DFT results

## Ta3Ga (space group Pm-3n)
PBEsol results
compression modulus: 196 GPa

## Mg2CdZnTe4 (space group P3m1)
PET-OMat-S (machine-learned potential) results
compression modulus: 36 GPa